According to PW6B95-D3(BJ)//ωB97X-D3(BJ), the gas-phase proton-transfer reaction MoO₂I₂ + HCOOH → MoO₂(HCOO)I + HI (remark: the same calculation in ωB97M-V missed its lab check on transition metals' reaction enthalpies) has a ΔH_r(T = 298 K) of 33.1 kJ/mol.